When the (111) TaCo4Be3 surface [P4/mmm, No. 123] (non-spin-polarized) is calculated with DFT (r2SCAN), the work function is 4.63 eV.

We ran r2SCANh on antifluorite rubidium oxide and found that its formation energy is -1.03 eV/atom. As measured, it has a formation enthalpy of -330.8 kJ/mol (298 K).

When double perovskite Ca2ScNbO6 is calculated with DFT (r2SCAN), the density is 4.28 g/cm³, the energy above competing phases is -24 meV/atom and the cohesive energy is 6.58 eV/atom.

We ran DFT (r2SCAN) on the (100) Ca8As5Br surface [I-4, No. 82] (remark: perhaps lowered by a distortion) and found that its surface energy is 0.86 J/m2.

When Bi6Zn2Ru8O27 [C2, No. 5] is calculated with DFT (r2SCAN), the magnetic moment is 0.00 μB/atom.

When NaAlSiO4 [Pca21] is calculated with hybrid DFT (HSE06), the computed band gap is 6.59 eV.

We ran diffusion Monte Carlo on cohesion (with LDA's fixed nodes, against r2SCAN) on alpha-cristobalite silica and found that its correction by diffusion Monte Carlo to the cohesive energy is 0.04 eV per atom.

When Ag2In2GeS6 [Cc, No. 9] is calculated with DFT (r2SCAN), the magnetic moment is 0.00 μB/atom.